Calculated properties

gallium(III) phosphide (F-43m, no. 216), slip by 1/2[1-10] on (111), shuffle set, 2% biaxial compressive strain in the slip plane by LDA on r²SCAN geometries (remark: not checked against measurements) → unstable stacking fault energy (also relaxed sideways) 1254 mJ/m²
the gas-phase reaction ZrCl(OH)3 → Zr(OH)3 + Cl by a collision-limit estimate on CCSD(T)//PBE0-D3(BJ) (remark: not checked against measurements) → log10 of an upper bound on the high-pressure rate constant in s⁻¹ (200 °C) -37.8, log10 of an upper bound on the high-pressure rate constant in s⁻¹ (300 °C) -28.5, log10 of an upper bound on the high-pressure rate constant in s⁻¹ (400 °C) -21.9
gas-phase reaction CH3OH → CH3 + OH by a collision-limit estimate on ωB97M-V//PBE0-D3(BJ) with Lindemann falloff (remark: not checked against measurements) → log10 of an upper bound on the rate constant in s⁻¹ (300 °C, in 100 Pa of N2) -20.1
rutile TiO2, (110) film clamped to the lattice of SnO2, space group Ima2, the ideal rutile cell's axes a ≤ b by r²SCAN+rVV10 (remark: this method missed its lab check; the cell is polar, so this may be a frozen ferroelectric's response; r2SCAN+rVV10 missed a lab check of how strain shifts anatase's soft mode; undoped rutile TiO2 comes out much too soft) → soft-mode frequency along a 140 cm-1, soft-mode frequency along b 140 cm-1, soft-mode frequency along c 68 cm-1, soft-mode share of the ionic permittivity along a 0.69, soft-mode share of the ionic permittivity along b 0.69, soft-mode share of the ionic permittivity along c 0.49
vacancy-compensated Zn-doped wurtzite Al0.67Sc0.33N (Zn on 6.25% of cation sites, vacancies on 2.08% of N sites), zero stress, single Al29Sc16Zn3N47 SQS, lowest-energy unconstrained switching path found, 48 f.u. reversed by HSE06 on r²SCAN+rVV10 geometries → calculated band gap (at the transition state) 2.51 eV
alpha-cristobalite SiO2 (101) surface, single silanol coverage 4.9 /nm², reaction O-Ru(EtCp)* + O3 → O-Ru(EtCpO3)* (oxidant's insertion; following O-H* + Ru(EtCp)(dmpd) → O-Ru(EtCp)* + Hdmpd; the grafted Ru is bonded to one O and one OH of the surface; dmpd = 2,4-dimethylpentadienyl), lateral cell area of 1.63 nm² by RPBE//r²SCAN+rVV10 (remark: not checked against measurements; a spin crossing wasn't calculated; its electronic state is in doubt; one determinant describes ozone poorly; the surface has already gained unpaired spins) → activation barrier (from the adsorbed state) 0.93 eV, overall barrier (largest rise from any state to a later one) 0.98 eV
aqueous In(OH)2(H2O)-NH2 + HCl reaction (In–N cleavage, InN cluster model), 1 M pre-complexed etchant, +3 explicit H2O, new metal-ligand bond forms first by B3LYP-D4/C-PCM (remark: this method missed its lab check; the metal has fewer neighbors than in many solids, so may react far more easily than its film; the metal may hold too few waters; ωB97M-V's barriers on metals are below measured ones) → Gibbs energy rise at 25 °C (between the two points that set ωB97M-V's barrier) 47.7 kJ/mol
sapphire (aluminum oxide), gadolinium-for-aluminum substitution, charge state 0, 1×10²⁰ defects per cm³ by HSE06 (partly with r²SCAN force constants) + T-matrix and Boltzmann transport (remark: the same calculation in r2SCAN missed its lab check) → mean phonon-defect scattering rate (2 THz) 5.9 ns⁻¹, mean phonon-defect scattering rate (3 THz) 310 ns⁻¹, mean phonon-defect scattering rate (4 THz) 390 ns⁻¹, mean phonon-defect scattering rate (6 THz) 130 ns⁻¹, mean phonon-defect scattering rate (8 THz) 150 ns⁻¹, mean phonon-defect scattering rate (12 THz) 180 ns⁻¹
calcium- and tin-codoped wurtzite AlN, with 8.33% and 8.33% of cation sites occupied, respectively, zero stress, one Al40Ca4Sn4N48 special quasirandom structure (SQS), single-domain by hybrid DFT (HSE06) (remark: not checked against measurements) → piezoelectric constant e33 1.51 C/m², piezoelectric constant e31 -0.61 C/m², piezoelectric constant e15 -0.38 C/m², piezoelectric constant e31,f of a clamped film -1.14 C/m²
IGZO (P2/m, no. 10), silver-for-gallium substitution, Ga and Zn ordered in rows, charge +1, spin 1/2, about Cs symmetry, nucleus: O with 2 Zn at 1.99 to 2.00 Å, 1 Ga at 2.14 Å and 1 Ag at 2.25 Å, with the most spin by PBEsol on HSE06 geometries → isotropic ¹⁷O hyperfine coupling a -19.2 MHz, axial ¹⁷O hyperfine coupling b (A∥ = a + 2b) -53.8 MHz, quadrupole coupling eQVzz/h of ¹⁷O -6.59 MHz, net spin on the atom (in its Voronoi cell) 0.354 electrons
YCu4Al8 (I4/mmm, no. 139), DFT-r2SCAN optimised crystal structure by hybrid DFT (HSE06) → product ρλ of resistivity and mean free path (constant mean free path, along a) 17.7 ×10⁻¹⁶ Ω m², product ρλ of resistivity and mean free path (constant mean free path, along c) 18.2 ×10⁻¹⁶ Ω m², product ρλ of resistivity and mean free path (constant mean free path, from the conductivity's mean over directions) 17.9 ×10⁻¹⁶ Ω m²
gas-phase dissociation Ru(Me-amd)2(CO)⁺ → Ru(Me-amd)(CO) + Me-amd⁺ (rearranged), Me-amd: N,N'-dimethylacetamidinato by ωB97M-V//ωB97X-D3(BJ) (remark: not checked against measurements) → dissociation energy at 0 K 5.27 eV
Ge(100)-(2×1), with one F on each dimer atom, etch step (*Ge)2(*GeF)GeF + HF(g) → (*Ge)(*GeF)GeF2 + *GeH (HF breaking the Ge-Ge back bond), 1.28 nm² cell by r²SCAN+rVV10 → change in the cell's outward dipole (at the transition state, from the surface before the step) 0.07 e Å, Hirshfeld charge of the reacting F atom (at the transition state) -0.09 e, Hirshfeld charge of the reacting H atom (at the transition state) 0.07 e, change in the cell's outward dipole (with the products adsorbed, from the surface before the step) -0.05 e Å
gas-phase DI channel e⁻ + MoO(NH2)2 → 2e⁻ + Mo(NH2)2⁺ + O by CCSD(T)//ωB97X-D3(BJ) (remark: not checked against measurements; some of this molecule's thresholds have a large triples correction; a ground state's spin is unsure) → thermochemical threshold energy at 0 K 13.63 eV
a-In–Ga–Zn–O with cation ratio In:Ga:Zn = 3:1:2, 96 O atoms, pristine structure from quench run 4 by HSE06 on r²SCAN geometries (remark: such values missed their lab check; a learned potential made the glass) → mean size of the quadrupole coupling C_Q of ¹⁷O (over all) 3.48 MHz, mean size of the quadrupole coupling C_Q of ¹⁷O (over the 34 bonded to 3 metals) 4.87 MHz, mean size of the quadrupole coupling C_Q of ¹⁷O (over the 61 bonded to 4 metals) 2.74 MHz
monoclinic hafnia, complex of a sulfur-for-oxygen substitution and a carbon-for-oxygen substitution, charge state -2, at two O sites coordinated by 4 Hf at 2.14–2.25 Å and 3 Hf at 2.04–2.14 Å, respectively by DFT (r2SCAN) (remark: such values missed their lab check) → initial-state O 1s binding-energy shift from the perfect crystal (one atom 2.3 Å from the defect's centre) -0.52 eV, initial-state O 1s binding-energy shift from the perfect crystal (one atom 3.1 Å from the defect's centre) -0.74 eV, initial-state O 1s binding-energy shift from the perfect crystal (mean over 2 atoms 3.7 Å from the defect's centre, the lower in value of 2 sorts there) -0.49 eV, initial-state O 1s binding-energy shift from the perfect crystal (one atom 3.7 Å from the defect's centre, the higher in value of 2 sorts there) -0.32 eV, initial-state O 1s binding-energy shift from the perfect crystal (one atom 4.0 Å from the defect's centre, the 3rd highest in value of 3 sorts there) -0.66 eV, initial-state O 1s binding-energy shift from the perfect crystal (one atom 4.0 Å from the defect's centre, the 2nd highest in value of 3 sorts there) -0.46 eV